First-principles data

The (211) surface of Cd2GeSe4 (space group I-42m) was studied in r2SCAN meta-GGA, where its surface energy equals 0.4 J/m².
In experiments on AlSb (F-43m), the electronic permittivity is 10.24 (300 K). Within r2SCAN meta-GGA, aluminium antimonide (AlSb) is found to have an electronic permittivity by r2SCAN of 10.15.
Within r2SCAN meta-GGA, intermetallic Ba3MgSn3 (space group #63) (remark: the magnetic order is undecided) is found to have a largest atomic moment of 0.07 μB, a magnetisation of 0.02 T and a size of the spin polarisation at Fermi level of 56 %.
the calcium rhodium germanide Ca2Rh3Ge (space group #166) was studied in r2SCAN meta-GGA, where its bulk modulus equals 124 GPa.
Within Boltzmann equation in r2SCAN, Ge1 N3 Sr3 (space group #148) is found to have a share of the lattice thermal conductivity that is tunnelling between modes at 300 K by the Boltzmann equation in r2SCAN of 5.00 %, a ratio of the best direction's lattice thermal conductivity to the worst's at 300 K by the Boltzmann equation in r2SCAN of 1.13, a lattice thermal conductivity in r2SCAN at 300 K in the worst direction of 4.39 W/(m K), a mean width of the phonons, as a share of their frequency, at 300 K by the Boltzmann equation in r2SCAN of 2.00 % and a mean lattice thermal conductivity at 300 K by the Boltzmann equation in r2SCAN of 4.76 W/(m K).
silicon(II) sulfide (SiS) (space group #36) was studied in HSE06 with spin-orbit coupling, where its theoretical band gap equals 0.8 eV.
When HfSi2 (Cmcm) is measured, the density is 8.02 g/cm³. Within r2SCAN meta-GGA, ZrSi2-type hafnium disilicide is found to have a density of 8.01 g/cm³, an energy above competing phases of 10 meV/atom and a states at Fermi level of 0.22 per eV per atom.
Within r2SCAN+rVV10, InSe2 (space group P21/c) is found to have a lattice thermal conductivity in its best direction at 300 K by the Boltzmann equation in r2SCAN of 3.06 W/(m K).
the manganese ruthenium phosphide MnRuP (space group #62) was studied in r2SCAN meta-GGA, where its largest atomic moment equals 3.77 μB, its magnetisation equals 0.00 T, its size of the spin polarisation at Fermi level equals 0.00 % and its lead of parallel spins over the best other order equals -55 meV per magnetic atom.
Within r2SCAN+rVV10, Ge2 S6 Si1 (space group #15) is found to have a shear modulus of 18 GPa and a Young's modulus of 44 GPa.
Within r2SCAN meta-GGA, the (112) surface of TbNiGa4 (space group Cmcm) (no spin) is found to have a surface energy of 1.1 J/m².
stannite Cu2HgSnS4 was studied in r2SCAN meta-GGA, where its formation energy equals -0.4 eV per atom.
Within rev-vdW-DF2, bismuth disulfide (BiS2) (space group #12) is found to have a formation energy of -0.3 eV per atom.
Within r2SCAN meta-GGA, the copper niobium oxide CuNbO3 (space group #12) is found to have a density of 4.93 g/cm³, an energy above competing phases of 32 meV/atom and a cohesive energy of 5.91 eV/atom.
the titanium vanadium carbide Ti2VC3 (space group #164) (pair: Ti V) was studied in PET-OMATPES, in a cluster expansion on structures that the potential relaxed and DFT didn't, where its share of antisites at 1000 K by a learned potential's cluster expansion equals 66.6 % and its ordering energy by a learned potential's cluster expansion equals 8 meV per atom.
Within r2SCAN meta-GGA, Hf1 O12 Rb2 Te3 (space group #166) is found to have a volume of 15 Å³ per atom.